DFT results

When an In atom (neighbours O at 2.10, 2.16, 2.19 and 2.20 Å; H at 1.80 Å; nearest metal Zn at 3.10 Å; 1.8 Å from the defect) at an O vacancy with one H 3.7 Å away (charge +1; as H on metal; the missing O was bonded to 3 In and 2 Zn; the metals nearest to the vacant site are Zn at 2.2 Å, In at 2.2 Å, In at 2.3 Å, In at 2.5 Å and Zn at 2.5 Å) in amorphous indium gallium zinc oxide with an atomic ratio of In:Ga:Zn = 2:1:3 is calculated with LAK ΔSCF on r2SCAN geometries (remark: not checked against measurements; a learned potential made the glass; without the cell's charged background, about 0.2 eV higher per unit of positive charge), the In 3d core-level shift (CLS) from the mean In binding energy in the pristine film is -0.01 eV.
When an In atom (with a share of the trapped electrons; neighbours O at 2.06, 2.15 and 2.33 Å; nearest metal Zn at 2.61 Å; 5.18 Å from the defect) at interstitial H (charge -1; as a hydroxyl; nearest metals Zn at 2.3 Å, Zn at 2.3 Å, Zn at 2.5 Å, Zn at 2.5 Å and In at 2.6 Å) in a-In-Zn-O (cation ratio In:Zn = 1:5) is calculated with HSE06 ΔSCF on r2SCAN geometries (remark: not checked against measurements; a learned potential made the glass; it may ionize in a larger cell; metals trap two of the electrons, and in HSE06 such forms are almost never as stable as charge +1; without the cell's charged background, about 0.2 eV higher per unit of positive charge), the In 3d core-level shift (CLS) from the mean In binding energy in the pristine film is -0.68 eV.
We ran r2SCAN ΔSCF on an In atom (neighbours O at 2.06, 2.06, 2.07 and 2.17 Å; nearest metal Ga at 3.15 Å; 2.32 Å from the defect) at an O vacancy (charge +2; the missing O was bonded to 2 In and 1 Ga; nearest metals Ga at 2.0 Å, In at 2.3 Å, In at 2.6 Å, Ga at 2.9 Å and Ga at 3.7 Å) in a-In-Ga-O (cation ratio In:Ga = 2:1) (remark: not checked against measurements; a learned potential made the glass; without the cell's charged background, about 0.2 eV higher per unit of positive charge) and found that its In 3d core-level shift (CLS) from the mean In binding energy in the pristine film is 0.68 eV.
We ran LAK ΔSCF on r2SCAN geometries on an In atom (with a share of the trapped electrons; neighbours O at 2.12, 2.15, 2.18 and 2.29 Å; nearest metal Ga at 2.66 Å; 1.68 Å from the defect) at an O vacancy with one H 3.4 Å away (charge -1; as H on metal; the missing O was bonded to 3 In and 1 Zn; the metals nearest to the vacant site are Ga at 1.6 Å, In at 1.7 Å, In at 2.4 Å, Zn at 3.0 Å and In at 3.6 Å) in amorphous In-Ga-Zn oxide (In:Ga:Zn = 2:1:1) (remark: not checked against measurements; a learned potential made the glass; metals trap two of the electrons, and in HSE06 such forms are almost never as stable as charge +1; without the cell's charged background, about 0.2 eV higher per unit of positive charge) and found that its In 3d core-level shift (CLS) from the mean In binding energy in the pristine film is -0.51 eV.